Calculated properties

## hexagonal nickel germanide (P6/mmm)
PET-OMat-S (machine-learned potential) results
energy of formation: -0.23 eV/atom

## tetragonal PtSrSi$_{2}$Ge (I4mm)
r2SCAN results
density of states within about 0.4 eV of the Fermi level: 0.280 states/eV per atom

## tetragonal Ni$_{2}$PdFe (P4/mmm)
LDA results
density of states within about 0.4 eV of the Fermi level: 0.970 states/eV per atom
spin polarisation near the Fermi level: -58.51 %
largest spin moment on one atom: 2.877 μB

## tetragonal V$_{2}$Zr$_{2}$GeSi (P4mm)
PBEsol results
energy of formation: -0.77 eV/atom

## low cristobalite (silica)
HSE06+BSE results
binding energy of the lowest direct exciton: 1.376 eV
refractive index at 589 nm with excitons: 1.564
expt.: refractive index = 1.486 (α-cristobalite); SiO2 (α-quartz, P3121): exciton binding energy = 0.6 eV (single crystal, approximate, absorption edge minus first exciton peak)

## tetragonal InCuMg$_{2}$Ba (I4mm)
PBEsol results
density of states within about 0.4 eV of the Fermi level: 0.746 states/eV per atom

## tetragonal FeMnNi$_{2}$ (P4/mmm), 1 + 1 superlattice
MEAM (force field) results
remark: not the ground state
shear modulus (Hill average): 66.40 GPa
Young's modulus (Hill average): 176.2 GPa
elastic constant C11: 227.3 GPa
elastic constant C12: 138.0 GPa
elastic constant C13: 136.2 GPa
elastic constant C33: 247.1 GPa

## tetragonal Mg$_{2}$Ca$_{6}$CN (P4/mmm), 2 + 2 superlattice
TASK results
density of states within about 0.4 eV of the Fermi level: 0.691 states/eV per atom

## orthorhombic NiRh$_{2}$W (Amm2)
AM05 results
remark: doubtful: it includes the strain energy of another functional's geometry
energy of formation: -0.21 eV/atom

## tetragonal Li$_{2}$SrO$_{2}$ (I4$_{1}$/amd)
rigid-ion Morse (force field) results
volume: 13.9 Å³/atom

## sylvite (potassium chloride)
AM05 results
mean electronic relative permittivity: 2.299
long-wavelength refractive index (mean over directions): 1.516
birefringence (extraordinary less ordinary index): 0.000
expt.: electronic permittivity = 2.13 (NaCl type), refractive index = 1.4904 (at 589 nm, 293 K, relative to air)

## ordered Ga0.5Al0.25In0.25P0.25As0.75 (Pmm2), 2:2 superlattice
r2SCAN results
mean electron mass: 0.08 m_e

## orthorhombic CdMg$_{3}$Ca$_{2}$Ba$_{2}$ (Fmmm), 1 + 1 superlattice
HSE06 results
density of states within about 0.4 eV of the Fermi level: 0.744 states/eV per atom

## In2O, sheet, two layers, turned 180°, In over a deeper In
rev-vdW-DF2 results
work function: 4.53 eV

## monoclinic Ba$_{2}$CPNIBr (Cm), 1 + 1 superlattice
LDA results
volume: 30.4 Å³/atom

## AgAuAl2 (P-1), 2 + 2 superlattice
MACE-MPA-0 (machine-learned potential) results
energy of formation: -0.22 eV/atom